Crystal & Case & Theory & Remark & QTAIM charge of He [e] & Greatest distance moved by any atom of the glass [Å] & ΔE$_{strain}$ of the amorphous host [eV] \\
\hline
amorphous LaAlO3 & one He atom, at one cell's lowest site, centred 2.49 Å from the nearest atom of the undisturbed glass, closest contact He to O 2.57 Å, at rest & r2SCAN+rVV10 & a learned potential made the glass; a lower site may be missing & -0.03 & 0.09 & 0.01 \\
a-La$_2$O$_3$ & one He atom, most favorable site in one cell, center to nearest glass atom 2.62 Å before insertion, shortest contact after insertion 2.68 Å for He–O, no thermal motion & r2SCAN+rVV10 & a learned potential made the glass & -0.04 & 0.08 & 0.01 \\